DFT results

monoclinic ZrO2 in P21/c, Mo on Zr's site, charge +2, atom: Zr with 7 O at 2.04 to 2.24 Å, 4.0 Å from the defect by r²SCAN ΔSCF (remark: such values missed their lab check, which had only other elements) -> Zr 3d BE shift vs. pristine crystal 0.51 eV, Zr 3d initial-state CLS vs. defect-free bulk 0.53 eV, final-state contribution to the Zr 3d core-level shift relative to the perfect crystal -0.02 eV